Compound  Symmetry  Functional  Result
Ca₆Pd₅Sn  Immm, #71  r2SCAN  imaginary dielectric function ε2 (interband only) at 0.5 eV 86; imaginary dielectric function ε2 (interband only) at 0.75 eV 61; imaginary dielectric function ε2 (interband only) at 1 eV 41; imaginary dielectric function ε2 (interband only) at 1.25 eV 25; imaginary dielectric function ε2 (interband only) at 1.5 eV 19; imaginary dielectric function ε2 (interband only) at 2 eV 8.1
Ba₃CuPtO₆  C2/c, #15  r2SCAN+U  Cu-projected spin moment magnitude from a calculation with spin-orbit coupling 0.64 μB
C₉H₉BrO  P2₁/c, #14  r2SCAN+rVV10 shifted to the HSE06 gap  refractive index at 589 nm in a direction 19° from the a axis 1.76; RI at 589 nm (along b) 1.78; refractive index n for 589 nm light polarised at 49° to the c axis 1.86
Hf₃Zr₄Co₂  C2/m, #12  r2SCAN  E_f -0.06 eV/atom